crystal & space group & system & functional & remark & result \\
\hline
monoclinic HfO$_{2}$ & - & arsenic substitutional on oxygen, on the O site with 4 Hf neighbours at a mean 2.20 Å, net spin 0 μB at charge +3 and 1 μB at charge +2, in a metastable form at charge +2 & DD-r2SCAN + one-dimensional multiphonon theory with HSE06 coupling & it has rearranged away from the named sites; one charge is never the lowest (negative U); from an extrapolated curve; near or past the s-wave limit, so it only shows fast capture; such values missed their lab check badly, and real capture can be far faster & direct multiphonon capture cross-section at 300 K (electron capture at charge +3) 2.2e-15 cm² \\
Ca and Ta co-doped wurtzite AlN (8.33% and 4.17% of cation sites, respectively) & - & stress-free, one quasi-random Al42Ca4Ta2N48 cell & LDA & not checked against measurements & lattice constant a 3.160 Å; lattice constant c 4.994 Å \\
ZrCuSi$_{2}$ & P4/nmm, tetragonal & r2SCAN structure & PBEsol & - & ballistic conductance per area (across the (001) plane) 0.370 ×10¹⁵ S/m²; ballistic conductance per area (across the (100) plane) 0.537 ×10¹⁵ S/m²; ballistic conductance per area (across the (110) plane) 0.491 ×10¹⁵ S/m²; ballistic conductance per area (across the (101) plane) 0.527 ×10¹⁵ S/m²; ballistic conductance per area (across the (111) plane) 0.491 ×10¹⁵ S/m² \\
amorphous In-Ga-Zn oxide (In:Ga:Zn = 1:3:2) & - & Zn atom (bonded to 4 O; 3.43 Å from the defect) at an O vacancy holding one H (charge -1; as H on metal; the missing O was bonded to 2 In and 1 Ga; nearest metals In at 1.4 Å, In at 1.8 Å, Ga at 2.3 Å, Zn at 3.4 Å and Zn at 3.4 Å) & LAK on r2SCAN geometries & such values missed their lab check; a learned potential made the glass; metals trap two of the electrons, and in HSE06 such forms are almost never as stable as charge +1 & quadrupole coupling C_Q of ⁶⁷Zn 23.2 MHz \\
gaseous In(NHMe)2 & - & name: bis(methylamido)indium & ωB97M-V//ωB97X-D3(BJ) & not checked against measurements & adiabatic ionization energy 6.43 eV \\
amorphous In-Ga-Zn-O (In:Ga:Zn = 5:1:6) & - & O atom (bonded to 1 In and 3 Zn; 3.00 Å from the defect) at an O vacancy holding one H (charge +1; as H on metal; the missing O was bonded to 1 In and 3 Zn; nearest metals Zn at 1.8 Å, In at 2.1 Å, Zn at 2.4 Å, Zn at 2.4 Å and In at 3.6 Å) & r²SCAN & such values missed their lab check; a learned potential made the glass & quadrupole coupling C_Q of ¹⁷O 2.61 MHz; field-gradient asymmetry η 0.16 \\
beta-Ga2O3 & C2/m & P on Ga's site, tetrahedral Ga site, charge +2, no free-carrier scattering, averaged over directions & PBEsol (partly with r2SCAN force constants) + T-matrix and Boltzmann transport & the same calculation in r2SCAN missed its lab check on dopants that give free carriers; the defect's scattering is probably a little low & threshold defect concentration (lowering the lattice thermal conductivity at 300 K by 10%) 5.8e+19 cm⁻³ \\
0.25 ML O(fcc)/Ir(111)-(2×2) & - & C atom (bonded to 3 H and C) of intact adsorbed (1,3-cyclohexadiene)(methylcyclopentadienyl)iridium, coverage 0.98 per nm² & r2SCAN ΔSCF on r2SCAN+rVV10 geometries & its lab check passed, but had no case like this; the hole is probably overscreened in this small cell & core-level C 1s binding energy (from the Fermi level, calibrated to one measured line) 286.04 eV \\
ceria (CeO2) & Fm-3m & Na on Ce's site & HSE06 & - & distance from the Na atom to its nearest neighbour, O (charge +1) 2.18 Å; displacement of the Na atom from the lattice site (charge +1) 0.56 Å; distance from the Na atom to its nearest neighbour, O (charge 0) 2.26 Å; displacement of the Na atom from the lattice site (charge 0) 0.38 Å; distance from the Na atom to its nearest neighbour, O (charge -3) 2.51 Å; displacement of the Na atom from the lattice site (charge -3) 0.00 Å \\
Ge(111):H & - & reaction PH3(g) + H* → PH2* + H2(g) (exchange with a surface group; the two bonds swap partners) at a surface Ge atom, 1.25 nm² cell & HSE06-D3(BJ)//r2SCAN+rVV10 with a ωB97M-V cluster correction & not checked against measurements & activation barrier (from the adsorbed state) 2.40 eV; transition-state energy (relative to the separated reactants) 2.21 eV; reverse barrier (from the adsorbed products) 2.59 eV; overall barrier (largest rise from any state to a later one, desorption included) 2.40 eV \\
electron-impact cracking of CF$_{3}$CHF gas to C$_{2}$HF$_{3}$⁺ + F + 2e⁻ & - & parent molecule: 1,2,2,2-tetrafluoroethyl radical & r2SCAN-D4//ωB97X-D3(BJ) & not checked against measurements & thermochemical threshold energy at 0 K 12.75 eV \\
the product complex of the gas-phase silylation WBr5 + Si2H6 → W(SiH3)Br4 + SiH3Br & - & doublet & ωB97X-D3(BJ) & - & Si-Br distance (bond that the reaction forms) 2.26 Å; Si-Br Mayer bond order (bond that the reaction forms) 0.97 \\
HfZrO4 & Pc & F on O's site next to interstitial H, polar orthorhombic phase, Hf and Zr in alternate (001) planes, charge -1, spin 1/2, on the O site with 1 Hf and 2 Zr at a mean 2.11 Å, about C1 symmetry, nucleus: O with 2 Hf at 2.11 to 2.22 Å and 2 Zr at 2.15 to 2.27 Å, 2.15 Å from the atom with the most spin & r2SCAN on HSE06 geometries & this charge is never the stable one; in a test radical the isotropic part was over 25% off the all-electron value & isotropic ¹⁷O hyperfine coupling a -4.63 MHz; axial ¹⁷O hyperfine coupling b (A∥ = a + 2b) -3.11 MHz \\
bare TiN(100) surface versus an amorphous Al$_{2}$O$_{3}$ surface with 7.2 OH per nm² & - & initial uptake of bis(ethylbenzene)molybdenum after the inhibitor pyridine (100 Pa; a layer with a one-molecule gap in each cell wherever it stays), precursor at 10 Pa & transition-state theory on rev-vdW-DF2//r2SCAN+rVV10 (no better than guessing on published processes) & this method missed its lab check on sticking probabilities; first steps on ideal surfaces, not a film's selectivity; one patch of a glass that a learned potential made; the slab has a lower form; this approach missed its lab check on selectivity; uptake on Al2O3 may be too low; uptake on TiN(100) is rough & log10 of the uptake rate on TiN(100) over that on Al2O3 (150 °C) -10.8 \\
CH$_{3}$CCC(CH$_{3}$)O/RuSi(110) (CsCl-type, Ru/Si-terminated) & - & - & optB88-vdW//rev-vdW-DF2 & the same calculation in rev-vdW-DF2 missed its lab check on binding energies & harmonic free energy of adsorption at 10 Pa (200 °C) -1.01 eV; harmonic free energy of adsorption at 10 Pa (300 °C) -0.68 eV; harmonic free energy of adsorption at 10 Pa (400 °C) -0.36 eV \\
quartz (SiO$_{2}$) & P3$_{2}$21, trigonal & complex of an arsenic substitutional on silicon and a carbon substitutional on silicon, charge +1, atom: O with 1 As at 1.62 Å, 1.6 Å from the defect & PBEsol ΔSCF on r2SCAN geometries & such values missed their lab check & core-level O 1s binding-energy shift (relative to the perfect crystal) -0.60 eV \\